First-principles data

* monoclinic Pd7Tb3P4(112) surface [C2/m], PdP termination above P: r2SCAN meta-GGA work function 4.21 eV